Computed values

We ran DFT (r2SCAN) on rock-salt hafnium carbide in #225 and found that its resistivity ρ at 300 K is 13.0 uOhm cm. Experimentally, HfC (Fm-3m) has a resistivity of 45 μΩ cm (rock salt).

We ran DFT (r2SCAN) on Al2Ca3Ge2 in #71 and found that its resistivity ρ at 300 K is 48.7 uOhm cm.

When Zr6N5 in #123 is calculated with DFT (r2SCAN), the resistivity ρ at 300 K is 53.7 uOhm cm.

When DyMg2Rh3 in P-3m1 is calculated with DFT (r2SCAN), the resistivity ρ at 300 K is 6.5 uOhm cm.